First-principles data

## conversion of adsorbed HCOOH to adsorbed CHOH plus adsorbed oxygen on Ru(0001) covered beforehand by 1.3 hfac per nm², 1.59 nm² cell, hfac: hexafluoroacetylacetonate
r2SCAN+rVV10//rev-vdW-DF2 results
remark: the same calculation in rev-vdW-DF2 missed its lab check on clean surfaces' barriers; any barrier to entering the layer is left out
saddle-point energy with respect to the gaseous reactant: -0.29 eV

## O3* → O2* + O* on Ir(111) precovered with 9.7 O/nm², simulation cell of 1.03 nm² in the surface plane
r2SCAN+rVV10//rev-vdW-DF2 results
remark: the same calculation in rev-vdW-DF2 missed its lab check on clean surfaces' barriers; the layer rearranges into a higher form than its reference, and a lower one may exist; the search may have missed a lower arrangement of the layer; the barrier may be too low, as DFT didn't follow the whole path; any barrier to entering the layer is left out
saddle-point energy with respect to the gaseous reactant: -1.91 eV

## the reaction BI3* → BI2* + I* on Mo(321)
r2SCAN+rVV10//rev-vdW-DF2 results
remark: the same calculation in rev-vdW-DF2 missed its lab check; the saddle is mainly another motion than the bond's breaking; a reactant or product has no intact minimum; further bonds break past the saddle
saddle-point energy with respect to the gaseous reactant: -2.46 eV

## reaction Rh(acac)(cod)* → Rh(cod)* + acac* on Rh(211) precovered with 7.9 O per nm², 1.78 nm² cell, acac: acetylacetonate, cod: 1,5-cyclooctadiene
rev-vdW-DF2 results
remark: this method missed its lab check on clean surfaces' barriers; any barrier to entering the layer is left out; only an estimate, as no saddle converged
saddle-point energy with respect to the gaseous reactant: -1.12 eV